RPBE at r2SCAN's lattice predicts that a Sn–O defect pair (Sn_Si–O_i) in alpha-quartz SiO2 (charge -2, C1 symmetry, atom: the defect's O, with 2 Si and 1 Sn as neighbours) has a largest wavenumber from the one-atom partial Hessian (rest of the lattice frozen) of 674 cm^-1. r2SCAN gives a Si–Cu defect pair (Si_Hf–Cu_i) in monoclinic HfO2 in P2_1/c (charge +1, C1 symmetry, atom: the defect's Si, with 5 O and 1 Cu as neighbours) (remark: the structure may be metastable in r2SCAN) a largest wavenumber from the one-atom partial Hessian (rest of the lattice frozen) of 588 cm^-1, an Einstein wavenumber along the intermediate principal axis (all other atoms fixed) of 505 cm^-1 and a single-atom vibrational frequency in the softest direction with all other atoms frozen of 373 cm^-1. r2SCAN predicts that a Se–O defect pair (Se_Si–O_i) in Si (charge +1, Cs symmetry, atom: the defect's O, with 2 Si as neighbours) has a largest wavenumber from the one-atom partial Hessian (rest of the lattice frozen) of 1000 cm^-1, an Einstein wavenumber along the intermediate principal axis (all other atoms fixed) of 262 cm^-1 and a single-atom vibrational frequency in the softest direction with all other atoms frozen of 157 cm^-1. r2SCAN predicts that a Mg–Si defect pair (Mg_Si–Si_C) in 4H-SiC (4H polytype, charge 0, C3v symmetry, atom: the defect's Mg, with 4 C and 4 Si as neighbours) has a largest wavenumber from the one-atom partial Hessian (rest of the lattice frozen) of 459 cm^-1, an Einstein wavenumber along the intermediate principal axis (all other atoms fixed) of 452 cm^-1 and a single-atom vibrational frequency in the softest direction with all other atoms frozen of 419 cm^-1.